First-principles data

| Crystal | Symmetry | Case | Method | Remark | Result |
|---|---|---|---|---|---|
| Ag₃F₄ | P6₃/m | - | r²SCAN | - | V/N 15.3 Å³ per atom |
| Cs₂Mo₃O₉(SeO₃) | P6₃ | T = 600 K | r²SCAN | - | lattice thermal conductivity along the a axis within a single 100 nm grain 0.98 W/m·K; lattice thermal conductivity along the b axis within a single 100 nm grain 0.98 W/m·K; lattice contribution to the thermal conductivity along c within one grain of size 100 nm 0.46 W/m·K |
| SrV₄O₁₀ | P-1 | - | r2SCAN+U and HSE06 | - | low-frequency dielectric constant 12.3 |
| K₂HfF₆ (potassium hexafluorohafnate) | C2/c | T = 300 K | r²SCAN | - | lattice thermal conductivity 1.2 W/m·K; monoisotopic lattice thermal conductivity 1.2 W/m·K; lattice thermal conductivity including grain-boundary scattering (100 nm grains) 1.1 W/m·K; thermal diffusivity α (lattice only) 0.46 mm²/s; constant-volume volumetric heat capacity ρc_v 2.53 MJ/(m³ K); heat-capacity-weighted relative anharmonic linewidth (% of phonon frequency) 5.8 |
| wurtz-stannite Li₂CdSiS₄ | - | - | r²SCAN | without LO-TO splitting | top zone-centre optical mode 540 cm^-1 |
| WMo₂Se₂S₄ | P3m1 | - | r2SCAN and r2SCAN+rVV10 | signs depend on the cell's orientation | electro-optic coefficient r22 0.28 pm/V; electro-optic coefficient r33 -0.15 pm/V; electro-optic coefficient r51 -0.13 pm/V; electro-optic coefficient r13 -0.05 pm/V |
| BaAg2ZrS4 | I222 | - | r2SCAN and r2SCAN+rVV10 | - | highest polar LO phonon frequency 389 cm^-1 |
| CrB-type zirconium monosilicide | - | Zr(3d5/2) photoemission peak | HSE06 | - | electron binding energy with the Fermi level taken as zero 178.15 eV |
| Na₃Ga(HPO₄)(PO₄)(OH) | C2/m | hole carriers | r2SCAN with spin–orbit coupling | The holes are so heavy that they may hop rather than move in bands, which the calculation assumes | Seebeck coefficient α for a doping density of 1e+18/cm³ at 300 K 738 μV K⁻¹; Seebeck coefficient α for a doping density of 1e+19/cm³ at 300 K 540 μV K⁻¹; Seebeck coefficient α for a doping density of 1e+20/cm³ at 300 K 340 μV K⁻¹; Seebeck coefficient α for a doping density of 1e+21/cm³ at 300 K 128 μV K⁻¹ |
| Y₃AsO₇ | Cmcm | hole carriers | HSE06 with spin–orbit coupling | - | largest ratio of power factor to scattering time at 300 K 6.0 ×10¹⁰ W/(m K² s); largest ratio of power factor to scattering time at 600 K 14 ×10¹⁰ W/(m K² s); largest ratio of power factor to scattering time at 900 K 20 ×10¹⁰ W/(m K² s) |
| Li₂CoGeS₄ | Pc | - | r²SCAN | without LO-TO splitting | top zone-centre optical mode 398 cm^-1 |
| Ba2Mo3O10 | C2/m | - | r2SCAN+U | - | F_vib including zero-point energy at 50 K 64 meV per atom; F_vib including zero-point energy at 100 K 61 meV per atom; F_vib including zero-point energy at 200 K 50 meV per atom; F_vib including zero-point energy at 298 K 30 meV per atom; F_vib including zero-point energy at 600 K -65 meV per atom; F_vib including zero-point energy at 1000 K -247 meV per atom |